First-principles data

Compound  Space group  Case  Theory  Remark  Result
trigonal Cu3Hg2Pd  P-3m1  -  HSE06 hybrid DFT  -  volume 15.3 Å³/atom
Ti2N  P-31m  -  LAK  -  density of states within about 0.2 eV of the Fermi level 0.743 states/eV per atom
orthorhombic AgBiS4Sn  Imma  -  HISS+SOC  -  computed smallest direct gap 1.702 eV
cubic cesium sulfide (Cs2S)  Fm-3m  -  CAM-B3LYP  -  computed band gap 5.40 eV
cotunnite hafnium oxide  -  (001) biaxial strain, ε = -2.4%  DFT-LDA  -  energy relative to the unstrained cell 18.04 meV/atom; mean in-plane stress, positive in tension -13.19 GPa
monoclinic C4Ge3Sn  Pm  -  r2SCAN meta-GGA  -  lowest optical phonon at the zone centre (negative if imaginary) 66.72 cm⁻¹
rhombohedral AgBa2Ga  R3m  -  SevenNet-l3i5 (machine-learned potential)  -  volume 45.5 Å³/atom
MgCd2Te3  Cc  -  HISS+SOC  -  computed band gap 2.16 eV
CsAg2Cl2I  P21/m  -  HSE06 hybrid DFT  without LO-TO splitting  highest zone-center phonon frequency 205 cm-1
rhombohedral Mg2Pb2S5Sn  R3m  [0001] axis strained uniaxially by +2.4%  vdW-DF-C09  -  volume 22.7 Å³/atom
trigonal Ge2SiSn  P3m1  (0001) biaxial strain, ε = +2%  GFN1-xTB (tight binding)  -  energy relative to the unstrained cell 7.394 meV/atom; mean in-plane stress, positive in tension 2.268 GPa
Sc3GaO  Pmmm  -  SevenNet-l3i5 (machine-learned potential)  -  formation energy -1.47 eV/atom
rhombohedral Cl2F2La2Se  R-3m  [1-100] axis strained uniaxially by +2.4%  HSE06+D3(BJ)  -  volume 21.9 Å³/atom
tetragonal BaGa2In2  I4/mmm  at a pressure of 2 GPa  HSEsol+SOC  without LO-TO splitting  highest zone-center phonon frequency 235 cm-1
orthorhombic Al5Ti3  Pmmm  -  MACE-MPA-0 (machine-learned potential)  without LO-TO splitting  highest zone-center phonon frequency 336 cm-1
Cu2CdGeSe3Te  Cm  +0.5% uniaxial strain along [010]  DFT-LDA  -  energy relative to the unstrained cell 0.130 meV/atom; uniaxial stress, positive in tension 0.331 GPa
SrGeV2O8  C2/m  -  PBEsol+U  doubtful  mean electron effective mass 3.07 m_e
BeHgZn2Te4  I-4  -  DFT (PBEsol)  without LO-TO splitting  highest zone-center phonon frequency 425 cm-1
trigonal BrI2Rb3  P-3m1  -  N12  -  hole mass (harmonic mean over directions) 1.531 m_e; shear modulus (Hill average) 5.33 GPa; Young's modulus (Hill average) 13.52 GPa; elastic constant C11 16.30 GPa; elastic constant C12 5.40 GPa
cubic gallium antimonate (GaSbO4)  F-43m  -  HSE06 hybrid DFT  -  computed band gap 3.94 eV
monoclinic CsIn2O2Rb  Cm  -  r2SCAN meta-GGA  -  mean electron effective mass 0.46 m_e
Zr2Se3Te  P3m1  on the lattice of Pt2Se3Te  r2SCAN+D3(BJ)  -  mean distance to the nearest neighbour 2.638 Å; mean distance from the Zr site to its 6 nearest neighbours 2.657 Å
tetragonal AuNTiZr2  P4/mmm  in the unit cell of Zr2VAuN  HSE06 hybrid DFT  -  computed band gap 0.00 eV
Mg2Pb4S5Se  Pmm2  -  vdW-DF  doubtful  hole mass (harmonic mean over directions) 0.461 m_e